rhombohedral ordered CdSe0.5Te0.5 (R3m); GGA-PBEsol; arithmetic mean of the Voigt and Reuss shear moduli 14.54 GPa; polycrystalline Young's modulus (Hill) 39.45 GPa; relative energy E_rel (reference: P3m1 structure) -2.27 meV atom⁻¹; Poisson's ratio (Voigt–Reuss–Hill average) 0.357; polycrystalline longitudinal elastic wave velocity v_l 3.371 km s⁻¹
rock-salt PbSe (Fm-3m); rev-vdW-DF2 (remark: without LO-TO splitting); ω_max(Γ) 41 cm^-1; vs observed: zone-centre TO phonon = 44 cm⁻¹ (300 K)
rhombohedral HfTi4V2N7 (R3m); GGA-PBEsol; density of electronic states g(E) within roughly 0.4 eV on either side of the Fermi level 0.520 states/eV per atom
orthorhombic Ag3In (Cmmm); GGA-PBEsol; density of electronic states g(E) within roughly 0.2 eV on either side of the Fermi level 0.271 states/eV per atom; relative energy E_rel (reference: Cm structure) 66.42 meV atom⁻¹
trigonal SnBiBr (P3m1); PET-MAD-S 1.6 (machine-learned potential) (remark: doubtful: it includes the strain energy of another functional's geometry); formation enthalpy -0.14 eV/atom
rutile TiO2 (P42/mnm); DFT-LDA; a-axis lattice constant 4.555 Å; lattice constant c 2.923 Å; mass per unit volume 4.375 g cm⁻³; mean nearest-neighbour (NN) spacing 1.932 Å; vs observed: a = 4.593, c = 2.961 Å (rutile), density = 4.25 g/cm³ (rutile)
rhombohedral ScAlO3 (R32); GGA-PBE (remark: doubtful: it includes the strain energy of another functional's geometry); formation enthalpy -3.16 eV/atom
InGaO3 (R-3), at 16 GPa; GW (G0W0@PBE); calculated minimum direct band gap 4.051 eV; vs observed: InGaO3 (β-Ga2O3 type, C2/m) at ambient pressure: band gap = 3.3 eV (approximate)